Computed values

When rhombohedral Li2Cl3 (space group R-3c, no. 167) is calculated with LAK (remark: doubtful: it includes the strain energy of another functional's geometry), the enthalpy of formation is -1.49 eV per atom.